Simulation summary

Ca on Al's site next to Mg on Al's site in alpha-Al2O3 (R-3c) (charge -1, spin 1/2, about C1 symmetry, nucleus: Ca with 6 O at 2.08 to 2.33 Å, part of the defect, 2.12 Å from the atom with the most spin) was studied in HSE06 hybrid DFT (remark: the isotropic part lacks core polarization), where its isotropic ⁴³Ca hyperfine coupling a equals -14.3 MHz and its axial ⁴³Ca hyperfine coupling b (A∥ = a + 2b) equals -4.27 MHz.

A pair made of the hydrogen interstitial and calcium on the zirconium site in monoclinic ZrO$_{2}$ (P2$_{1}$/c) (charge 0, spin 1/2, about C1 symmetry, nucleus: Ca with 1 H at 2.21 Å and 7 O at 2.22 to 2.50 Å, part of the defect, 2.5 Å from the atom with the most spin) was studied in HSE06 hybrid DFT (remark: this charge is never the stable one; the isotropic part lacks core polarization), where its isotropic ⁴³Ca hyperfine coupling a equals -0.26 MHz and its axial ⁴³Ca hyperfine coupling b (A∥ = a + 2b) equals -1.16 MHz.